Computed values

* diamond cubic silicon, N on a lattice site (N_Si), M_tot = 0 μ_B at q = +1, M_tot = 1 μ_B at q = 0: DD-r2SCAN total mass-weighted distortion ΔQ (+1/0) 4.74 amu^½ Å, peak atomic displacement for the +1/0 charge-state pair 0.59 angstrom